DFT results

| formula | symmetry | functional | result |
|---|---|---|---|
| Pd₇AgGe₂ | I4/mmm, tetragonal | DFT (r2SCAN) | electric field gradient V_zz at Ag 0.93 ×10²¹ V/m²; Ag-site field-gradient asymmetry parameter 0.00; electric field gradient V_zz at Ge -0.36 ×10²¹ V/m²; Ge-site field-gradient asymmetry parameter 0.00; Ge quadrupolar coupling constant C_Q (absolute value) 1.73 MHz; highest Ge NQR frequency 0.288 MHz |
| Y₄CoRh₃ | P4/mmm, tetragonal | DFT (r2SCAN) | magnetic moment per atom 0.1 Bohr magnetons per atom |
| LiSb₃O₈ | P2₁/c, monoclinic | DFT (r2SCAN) | energy above hull (E_hull) 0.0 meV per atom; atomisation energy per atom 4.32 eV/atom; calculated density 6.11 g/cm3; E_form (SOC) -1.646 eV/atom |
| Sm2Ru2O7 | Fd-3m | DFT (r2SCAN) | incompressibility 206 GPa |
| Sr₂IF₃ | C2/m, monoclinic | r²SCAN shifted to the HSE06 gap | direct-transition absorption onset at α = 1 × 10⁴ cm⁻¹ 5.36 eV; calculated onset energy in excess of the band gap E_g 0.21 eV; direct-transition absorption onset at α = 10 × 10⁴ cm⁻¹ 5.77 eV; absorption coefficient at 589 nm from direct transitions 0.00 per μm; limiting efficiency of a 0.5-micrometre-thick solar cell based on the direct absorption spectrum 0.0 % |
| CdTcCl₆ | P3̄1m, trigonal | r²SCAN+rVV10 | electric field gradient V_zz at Cl 13.1 ×10²¹ V/m²; Cl-site field-gradient asymmetry parameter 0.93; Cl quadrupolar coupling constant C_Q (absolute value) 25.9 MHz; highest Cl NQR frequency 14.7 MHz |
| GaCrIrO₆ | P4₂nm, tetragonal | r²SCAN+U | average Bader volume of Ga 6.9 Å3; average Bader volume of Cr 7.2 Å3; average Bader volume of Ir 10.9 Å3; average Bader volume of O 11.0 Å3 |
| PaPuN₂Se | I4mm, tetragonal | DFT (r2SCAN) | Pa local moment 0.12 μ_B; Pu local moment 4.22 μ_B; N local moment -0.06 μ_B; Se local moment -0.04 μ_B |